DFT results

When Mg10AlAs (Amm2, No. 38) is calculated with DFT (LDA), the mean density of states in a window of roughly ±0.4 eV centred on EF is 0.393 states/eV per atom.

We ran DFT (LDA) on platinum diantimonide (PtSb2) (P-3m1, No. 164) and found that its mean density of states in a window of roughly ±0.4 eV centred on EF is 0.482 states/eV per atom.

We ran SCAN on Hf5NbN6 (P-3m1, No. 164) (+1% (0001) biaxial strain) and found that its mean density of states in a window of roughly ±0.4 eV centred on EF is 0.305 states/eV per atom, its strain energy is 3.272 meV per atom and its average in-plane stress (σxx + σyy)/2 (tensile > 0) is 4.776 GPa.

We ran vdW-DF-C09 on Ru2CoPtSi8 (R3m, No. 160) and found that its mean density of states in a window of roughly ±0.4 eV centred on EF is 0.373 states/eV per atom.

We ran DFT-PBEsol on CaMg14Ta (P-6m2, No. 187) and found that its mean density of states in a window of roughly ±0.4 eV centred on EF is 0.593 states/eV per atom.

When W3SnSSe7 (P3m1, No. 156) (-1.6% (0001) biaxial strain) is calculated with DFT-PBE, the mean density of states in a window of roughly ±0.4 eV centred on EF is 0.169 states/eV per atom.

When Co2PtO4 (Imma, No. 74) is calculated with DFT-PBEsol (remark: not the ground state), the mean density of states in a window of roughly ±0.4 eV centred on EF is 0.782 states/eV per atom, the spin polarization near the Fermi level is -60.66 % and the largest local magnetic moment (spin contribution) is 2.432 Bohr magnetons.

When V4AlTe8 (F-43m, No. 216) is calculated with DFT-PBEsol (remark: doubtful), the mean density of states in a window of roughly ±0.4 eV centred on EF is 0.463 states/eV per atom and the spin polarization near the Fermi level is 55.37 %.